Computed values

rhombohedral Al3In2PAs4 (#160) was studied in r2SCAN, where its lattice constant a equals 4.103 Å and its lattice constant c equals 50.45 Å.
Within mBEEF, Na2HfI6 (R-3) is found to have a theoretical smallest direct gap of 2.671 eV.
Within HSE06, the H(i)⁰ defect in orthorhombic FeRuSr4O8 (#65) (28-atom host supercell) is found to have a density of states within about 0.4 eV of the Fermi level of 0.042 states/eV per atom, a spin polarisation near the Fermi level of -100 %, a net spin moment of the cell of 15 μB and a largest spin moment on one atom of 4.074 μB.
Within HSE06, the In(Cd) defect (site 1 of 2) in trigonal HgCdMgS3 (#156) (1 in every 8 substituted) is found to have a theoretical widest gap near the Fermi level of 1.013 eV and a theoretical gap between filled and empty levels of 0.000 eV.
The (110) surface plane of monoclinic Sn3Ba2O8 (#12) (11.4-Å-thick slab) was studied in HSE12, where its ionization potential equals 6.2 eV.
monoclinic In2Au3Pd2Ni2 (#8) was studied in HSEsol, where its theoretical band gap equals 0.0 eV.
The N(C) defect (next to 4 Hf and 2 Zr) in monoclinic ordered Hf0.4Zr0.6C (#12) (1 in every 15 substituted) was studied in SevenNet-l3i5 (machine-learned potential), where its substitution energy equals -2.0 eV.
The V(Si)⁰ defect in tetragonal Mg2SiTe4 (#121) (56-atom host supercell) was studied in HSE06, where its theoretical widest gap near the Fermi level equals 1.538 eV and its theoretical gap between filled and empty levels equals 1.538 eV.
Within BEEF-vdW, the Li(Ag) defect in trigonal Ga4Zn7Ag (#164) (1 in every 4 substituted) is found to have a density of states within about 0.4 eV of the Fermi level of 0.277 states/eV per atom.
Within HSE06, the (11-20) surface of CdZn2S2Te (P3m1) (10.2 Å film) is found to have a theoretical smallest direct gap of 2.207 eV.
Within PBE0, the Ni(Li) defect in monoclinic CuLi2O2 (#12) (1 in every 12 substituted) (remark: doubtful) is found to have a theoretical widest gap near the Fermi level of 1.262 eV.
Within sX-LDA, the (001) surface of InGa2AlO6 (C2/c) (10.4 Å film) is found to have an electron affinity of 5.0 eV.
A slab cut parallel to the (110) plane of AgNbZr2 (thickness ~7 Å, Li replacing the outermost Ag atoms) was studied in WC, where its density of states within about 0.2 eV of the Fermi level equals 1.356 states/eV per atom.
A neutral Se vacancy (next to 1 Sn and 2 Ti) in a sheet of ZrTi2SnSe8 (24-atom cell) was studied in GFN1-xTB (tight binding), where its theoretical gap between filled and empty levels equals 0.000 eV.
Within HSE06, a neutral Sn-on-In antisite (site 1 of 2) in YIn2SnSe4 (P2/m) (32-atom cell) is found to have a density of states within about 0.4 eV of the Fermi level of 0.216 states/eV per atom.
The Ni(Al) defect (12-fold site) in phi-Al10Mn3 (1 in every 20 substituted) was studied in PET-OMat-S (machine-learned potential), where its substitution energy equals -0.1 eV.